Simulation summary

At the PET-OMat-S (machine-learned potential) level, hcp Ni in P63/mmc shows a lowest optical phonon at the zone centre (negative if imaginary) of 130.8 cm⁻¹.